At the PBEsol level, a neutral boron interstitial in Sr2Pd2Zn3 (space group C2/m, #12) (28-atom supercell) shows a density of states within about 0.4 eV of the Fermi energy of 0.438 states/eV per atom.
At the r2SCAN+D3(BJ) level, a neutral missing palladium atom (site 3 of 3) in V3Pd5 (space group Cmmm, #65) (32-atom supercell) (remark: doubtful: the cells may be in different spin or electronic states, so their differences needn't come from the stated change) shows a density of states within about 0.4 eV of the Fermi energy of 0.927 states/eV per atom and a total magnetization of the cell of 20.44 μB.
According to HSE06, the (001) surface of CaLa4N4 (space group I4/m) (5.3 Å film) (remark: doubtful: it includes the strain energy of another functional's geometry) has a surface energy of 0.33 J/m^2.
According to PBEsol, a chlorine-for-oxygen substitution (next to 1 V) in iron orthovanadate (space group Imma, #74) (1 in every 16 substituted) (remark: doubtful) has a total magnetization of the cell of 0.498 μB and a largest atomic spin magnetic moment of 3.573 μB.
At the r2SCAN level, a neutral missing gadolinium atom in GdH2O2Cl (space group P2_1/m, #11) (24-atom supercell) shows a theoretical highest occupied to lowest unoccupied eigenvalue gap of 1.418 eV.
According to r2SCAN, the (001) surface of ZrNbO4 (space group C2/m) (6.4 Å film) (remark: doubtful: a missing or small moment may come from starting with too little spin, or none) has a surface energy of 1.02 J/m^2.
According to HSE06, LaAl3O6 (space group C2/c, #15) has a lattice constant a of 10.82 angstrom, a cell parameter along the b axis of 8.894 angstrom and a c of 6.216 angstrom.
At the r2SCAN level, a neutral hydrogen interstitial in Ca3Pd2Ag7 (space group C2/m, #12) (36-atom supercell) shows a density of states within about 0.4 eV of the Fermi energy of 0.378 states/eV per atom.
According to SCAN+rVV10, a neutral missing oxygen atom (5-fold site) in Fr2TlTaO4 (space group Imm2, #44) (32-atom simulation cell, with respect to the elemental phases) (remark: doubtful: it includes the strain energy of another functional's geometry) has an energy of formation of 5.44 eV.
At the N12 level, a sheet of PbSnSe2 (space group R3m) (2 layers) (remark: doubtful) shows a WF of 4.97 eV.
At the r2SCAN level, a neutral vanadium-on-germanium antisite defect (6-fold site) in V10Ge7 (space group P-31m, #162) (34-atom supercell) shows a density of states within about 0.4 eV of the Fermi energy of 0.739 states/eV per atom.
At the HSE06 level, the Nb2CN(11-20) surface (space group P3m1, #156) (4.6 Å thick layer) shows a theoretical VBM–CBM gap of 0.00 eV.
According to PBEsol, a mercury-for-silver substitution in Ca2Mg3Ag (space group P6_3/mmc, #194) (1 in every 6 substituted) has an energy of substitution of -0.58 eV.
According to vdW-DF-cx, the (100) surface of PtBi2 (space group Pnnm) (11.2 Å film) (remark: doubtful: it includes the strain energy of another functional's geometry) has a surface energy of 1.26 J/m^2.
At the r2SCAN level, the (10-11) surface of AuCu2Sn4 (space group R-3m) (11.2 Å film) shows an average nearest-neighbour interatomic distance of 2.678 angstrom, a vertical distance between the film's topmost and bottommost nuclei of 9.763 angstrom and a minimum distance between any two atoms of 2.606 angstrom.
According to r2SCAN+rVV10, the FeSeS(010) surface (space group P2_1/c, #14) (5.5 Å thick layer) has an electron affinity (EA) of 4.95 eV.
According to HSE06, a nickel-for-germanium substitution in Bi2Ge3O9 (space group P6_3/m, #176) (1 in every 6 substituted) has a theoretical max. energy gap near EF of 1.549 eV, a theoretical highest occupied to lowest unoccupied eigenvalue gap of 1.079 eV, a total magnetization of the cell of 4 μB and a largest atomic spin magnetic moment of 2.145 μB.
At the PBEsol level, a neutral ruthenium-on-gallium antisite defect (11-fold site) in HfRuGa5 (space group P4/mmm, #123) (28-atom supercell) shows a density of states within about 0.4 eV of the Fermi energy of 0.439 states/eV per atom.
According to PBEsol, a neutral missing carbon atom (next to 6 Ta) in V2HfTa2C5 (space group R3m, #160) (40-atom simulation cell, with respect to the elemental phases) has an energy of formation of 0.67 eV.
At the TM level, CaYRh2 (space group P4/mmm, #123) shows a density of states within about 0.2 eV of the Fermi energy of 0.368 states/eV per atom and a ⟨vF⟩ of 7.584 10⁵ m/s.
At the HSE06 level, Pd4Cu3Sn2 (space group C2/m, #12) shows a formation energy per atom of -0.49 eV per atom.
At the LDA level, CsCo2P2 (space group I4/mmm, #139) shows a theoretical VBM–CBM gap of 0.00 eV.
According to r2SCAN, the (100) surface of MoCoNi2 (space group I4/mmm) (7.0 Å film) has a WF of 4.80 eV.
At the HISS level, a neutral Al vacancy (site 3 of 4) in GaAl7P8 (space group P-42m) (64-atom cell) shows a theoretical highest occupied to lowest unoccupied eigenvalue gap of 1.367 eV, a total magnetization of the cell of 3 μB and a largest atomic spin magnetic moment of 0.392 μB.